Simulation summary

Q: What does r2SCAN give for a Ga substitutional on Sn (site 1 of 2) in SnGeSiN4 (space group Pm) (1 in 4) (remark: doubtful)?
A: The net spin magnetic moment per cell is 0.292 μB and the maximum local spin moment is 0.195 μB.

Q: What does LDA+U give for a N substitutional on O (next to 3 Ga) in aluminum gallium zinc oxide AlGaZnO4 (space group R3m) (25% N)?
A: The net spin magnetic moment per cell is 1 μB and the maximum local spin moment is 0.510 μB.

Task: estimate the LDA result for C substituting for N (next to 3 Al and 3 Sc) in Sc2YAl2N5 (space group R-3m) (20% C) (remark: doubtful).
Answer: net spin magnetic moment per cell 0.264 μB and maximum local spin moment 0.124 μB

Task: estimate the PBE result for an As substitutional on Te in antifluorite Li2Te (12.5% As) (remark: doubtful: the moment doesn't fit the electron count, so bands are partly filled on this k-mesh).
Answer: net spin magnetic moment per cell 0.776 μB and maximum local spin moment 0.347 μB

Q: What does LDA+U give for Cl substituting for S (site 8 of 8) in ZnS (space group P3m1) (12.5% Cl) (remark: doubtful)?
A: The net spin magnetic moment per cell is 0.225 μB and the maximum local spin moment is 0.045 μB.

Task: estimate the r2SCAN result for F substituting for O (next to 2 Nb) in TaNbO5 (space group P2/m) (1 in 20) (remark: doubtful).
Answer: net spin magnetic moment per cell 0.339 μB and maximum local spin moment 0.083 μB

Task: estimate the PBE+D3(BJ) result for an Al substitutional on Pb (site 2 of 2) in lead tin iodide Pb2SnI6 (space group P3m1) (1 in 8) (remark: doubtful).
Answer: net spin magnetic moment per cell 1 μB and maximum local spin moment 0.221 μB

Q: What does PBEsol give for a N substitutional on O (6-fold site) in barium strontium titanium oxide BaSrTi2O6 (space group I4mm) (1 in 18)?
A: The net spin magnetic moment per cell is 1 μB and the maximum local spin moment is 0.517 μB.

Q: What does PBE+D3(BJ) give for a neutral Ga vacancy in zinc-blende GaP (space group F-43m) (32-atom cell) (remark: doubtful: the moment doesn't fit the electron count, so bands are partly filled on this k-mesh)?
A: The net spin magnetic moment per cell is 1.834 μB and the maximum local spin moment is 0.159 μB.

Task: estimate the LDA result for a F substitutional on O (4-fold site) in sodium copper oxide NaCu7O4 (space group C2/m) (1 in 8) (remark: doubtful).
Answer: net spin magnetic moment per cell 0.000 μB and maximum local spin moment 0.000 μB

Q: What does LDA give for a Mn substitutional on Si in ordered Ge0.8Si0.2 (space group I-4m2) (1 in 6)?
A: The net spin magnetic moment per cell is 3 μB and the maximum local spin moment is 3.507 μB.

Q: What does r2SCAN give for a Cu substitutional on Mn in cubic CsMnF3 (space group Pm-3m) (1 in 6)?
A: The net spin magnetic moment per cell is 3.995 μB and the maximum local spin moment is 4.593 μB.

Q: What does B3LYP give for a neutral Pt-on-Sn antisite defect (site 2 of 2) in tin platinum selenide Sn3PtSe8 (space group P-3m1) (36-atom cell) (remark: doubtful)?
A: The net spin magnetic moment per cell is 0.000 μB.

Q: What does PBE+U give for a neutral Li interstitial in chromium oxide Cr2O3 (space group R-3c) (40-atom cell) (remark: doubtful)?
A: The net spin magnetic moment per cell is 0.010 μB and the maximum local spin moment is 2.975 μB.

Task: estimate the PBE result for a neutral Ga-on-P antisite defect (site 1 of 2) in ordered GaP0.75As0.25 (space group Amm2) (32-atom cell) (remark: doubtful: the moment doesn't fit the electron count, so bands are partly filled on this k-mesh).
Answer: net spin magnetic moment per cell 0.569 μB and maximum local spin moment 0.079 μB

Q: What does mBJ give for P substituting for O (site 1 of 2) in GeSiO4 (space group C2221) (1 in 16)?
A: The net spin magnetic moment per cell is 1 μB and the maximum local spin moment is 0.420 μB.

Task: estimate the PBEsol result for Hg substituting for In in delafossite CuInO2 (space group R-3m) (1 in 7) (remark: doubtful).
Answer: net spin magnetic moment per cell 1 μB

Task: estimate the PBE result for a N substitutional on C (site 2 of 3) in tin carbide SnC (space group P63mc) (1 in 18) (remark: doubtful: the moment doesn't fit the electron count, so bands are partly filled on this k-mesh).
Answer: net spin magnetic moment per cell 0.874 μB and maximum local spin moment 0.064 μB

Task: estimate the vdW-DF2 result for a C substitutional on P (site 1 of 2) in BP (space group P3m1) (1 in 18).
Answer: net spin magnetic moment per cell 0.989 μB and maximum local spin moment 0.061 μB

Q: What does PBEsol give for a C substitutional on N (site 2 of 2) in orthorhombic MgGeN2 (12.5% C)?
A: The net spin magnetic moment per cell is 1 μB and the maximum local spin moment is 0.541 μB.

Task: estimate the PBE result for Al substituting for Ge in Mg2SnGeO6 (space group R3) (1 in 4).
Answer: net spin magnetic moment per cell 0.999 μB and maximum local spin moment 0.092 μB

Q: What does HSEsol give for a F substitutional on O in rutile TiO2 (space group P42/mnm) (1 in 16) (remark: doubtful)?
A: The net spin magnetic moment per cell is 1 μB.

Task: estimate the revPBE+D3(BJ) result for a neutral Bi-on-S antisite (next to 3 Bi, 2 In and 1 Sb) in a sheet of Bi2InSbS2Te4 (20-atom cell) (remark: doubtful).
Answer: net spin magnetic moment per cell 0.005 μB and maximum local spin moment 0.001 μB

Task: estimate the PBE result for a Ce substitutional on Al in gallium aluminum oxide GaAlO3 (space group R32) (1 in 8).
Answer: net spin magnetic moment per cell 0.927 μB and maximum local spin moment 0.869 μB

Task: estimate the PBEsol result for a C substitutional on N (site 1 of 2) in β-Si3N4 (1 in 16) (remark: doubtful).
Answer: net spin magnetic moment per cell 1 μB and maximum local spin moment 0.225 μB

Task: estimate the PBE result for a Mn substitutional on Na (site 2 of 2) in sodium tantalum niobium oxide Na2TaNbO6 (space group R3) (1 in 6) (remark: doubtful: the moment doesn't fit the electron count, so bands are partly filled on this k-mesh).
Answer: net spin magnetic moment per cell 4.747 μB and maximum local spin moment 4.449 μB

Task: estimate the PBE+D3 result for a Te substitutional on P (site 4 of 6) in ordered AlP0.75As0.25 (space group R3m) (5.56% Te) (remark: doubtful: the moment doesn't fit the electron count, so bands are partly filled on this k-mesh).
Answer: net spin magnetic moment per cell 0.555 μB and maximum local spin moment 0.103 μB

Q: What does vdW-DF2 give for the neutral O self-interstitial in sodium manganese oxide NaMnO2 (space group P2/c) (32-atom cell)?
A: The net spin magnetic moment per cell is 0.000 μB and the maximum local spin moment is 3.421 μB.

Task: estimate the PBE result for a neutral vacant Se site (site 5 of 6) in hafnium zirconium tin selenide HfZrSnSe6 (space group P3m1) (36-atom cell) (remark: doubtful: the moment doesn't fit the electron count, so bands are partly filled on this k-mesh).
Answer: net spin magnetic moment per cell 1.442 μB and maximum local spin moment 0.475 μB

Task: estimate the PBE result for a neutral Li-on-Se antisite defect in ordered Li2Se0.25S0.75 (space group Pm-3m) (48-atom cell).
Answer: net spin magnetic moment per cell 1 μB and maximum local spin moment 0.116 μB

Q: What does r2SCAN give for an In substitutional on Sn in strontium tin oxide SrSnO3 (space group R-3) (1 in 6)?
A: The net spin magnetic moment per cell is 1 μB and the maximum local spin moment is 0.149 μB.

Q: What does PBE give for a Zn substitutional on Al (site 2 of 2) in defect chalcopyrite CdAl2Te4 (1 in 10) (remark: doubtful)?
A: The net spin magnetic moment per cell is 0.181 μB and the maximum local spin moment is 0.013 μB.